Computed values

| formula | case | functional | remark | Arrhenius E_des for intact molecular desorption at 250 °C [eV] | decadic logarithm of the molecular desorption rate constant in s⁻¹ at 150 °C | decadic logarithm of the molecular desorption rate constant in s⁻¹ at 250 °C | decadic logarithm of the molecular desorption rate constant in s⁻¹ at 350 °C | decadic logarithm of the molecular desorption rate constant in s⁻¹ at 450 °C |
|---|---|---|---|---|---|---|---|---|
| Ru(0001)-(1×1)-H with H in fcc sites | aniline adsorbed, 1.01 nm² supercell | transition-state theory on optB88-vdW//r2SCAN+rVV10 | not checked against measurements | 0.71 | 8.2 | 9.8 | 10.9 | 11.7 |